DFT results

At the PBEsol level, orthorhombic Nb<sub>2</sub>AsP (Imm2) (-2.25% isotropic strain within the (001) plane) shows a density of electronic states g(E) within roughly 0.2 eV on either side of the Fermi level of 0.185 states/eV per atom, an E(ε) − E(0) of 18.44 meV atom⁻¹ and a mean in-plane stress σ<sub>∥</sub> (positive = tensile) of -7.865 GPa.